Computed values

## Ba2Ir3AgSn4 (P-4m2)
DFT (r2SCAN) results
maximum ρλ over the transport axes: 52.9 ×10⁻¹⁶ Ω m²